W₂In₂BC (Amm2, #38) by PBE -> density of states N(E) averaged over approximately E_F ± 0.2 eV 0.467 states/eV per atom
MnFePd₃Ni₃ (Pmmm, #47), under uniaxial strain of +2.4% in the [010] direction by r2SCAN -> lattice parameter a 3.653 Å, unit-cell edge length b 3.826 Å, unit-cell parameter c 7.432 Å, mass density 9.687 g/cc, average nearest-neighbour interatomic distance 2.550 Å, shortest Mn–neighbor distance in the first coordination shell 2.645 Å